Computed values

[DFT (PBEsol)] Ba3MnN3 (P63/m), (0001) surface, 10.9 Å film: density of states within about 0.2 eV of the Fermi level = 0.484 states/eV per atom, spin polarisation near the Fermi level = 71.59 %, largest spin moment on one atom = 0.925 μB
[DFT (r2SCAN)] VCo3Ga2 (P4/mmm, No. 123), (101) surface plane, slab thickness = 10.4 Å: density of states within about 0.2 eV of the Fermi level = 0.601 states/eV per atom
[DFT (PBEsol)] MgHfZrPd (P4mm, No. 99), (110) surface plane, slab thickness = 13.8 Å: density of states within about 0.2 eV of the Fermi level = 0.801 states/eV per atom
[HSEsol] CuAuSn (F-43m): density of states within about 0.2 eV of the Fermi level = 0.286 states/eV per atom, mean Fermi velocity = 14.44 10⁵ m/s
[DFT (PBEsol)] HfTi4C5 (C2/m, No. 12), (100) surface plane, slab thickness = 8.9 Å: density of states within about 0.2 eV of the Fermi level = 0.534 states/eV per atom
[r2SCAN+D4+SOC] InBi2Se4 (R-3m), sheet, 1 layer: density of states within about 0.2 eV of the Fermi level = 0.560 states/eV per atom
[DFT (r2SCAN)] CrIr2, (001) thin film, ~8 Å slab cut parallel to {0001} of the hexagonal parent structure, with Au occupying the outermost Ir sites: density of states within about 0.2 eV of the Fermi level = 0.827 states/eV per atom, spin polarisation near the Fermi level = 43.03 %, largest spin moment on one atom = 3.373 μB
[BEEF-vdW] Sc3RhNi2Sn3 (P-62m, No. 189), (10-10) surface plane, slab thickness = 6.3 Å: density of states within about 0.2 eV of the Fermi level = 0.759 states/eV per atom